Simulation summary

Task: estimate the vdW-DF-cx result for BeCu3Se2Te2 in C2 (remark: doubtful: it includes the strain energy of another functional's geometry).
Answer: energy relative to the composition-weighted average of Be2SeTe and Cu2SeTe in their I-42d forms 17.39 meV per atom